First-principles data

## Na2PdS2 (Cmc2_1, #36)
DFT (PBEsol) results
average electron effective mass: 0.65 m₀

## Cs3Rb2AuSbAs (R3m, #160)
mBJ results
average electron effective mass: 0.64 m₀

## α-alane (AlH3)
WC results
average electron effective mass: 0.32 m₀

## BaSr3O3 (Imm2, #44), biaxially strained by -0.5% in the (001) plane
BEEF-vdW results
remark: doubtful
average electron effective mass: 0.32 m₀

## CH3F2NOS (P-1, #2), under an applied pressure of 2 GPa
optB88-vdW results
average electron effective mass: 1.15 m₀

## ZnP2 (Pna2_1, #33), under an applied pressure of 10 GPa
DFT (r2SCAN) results
average electron effective mass: 0.45 m₀

## KBiHf2O6 (R3)
MVS results
remark: doubtful
average electron effective mass: 0.59 m₀

## GaB2NP2 (P3m1, #156)
MS2 results
average electron effective mass: 0.25 m₀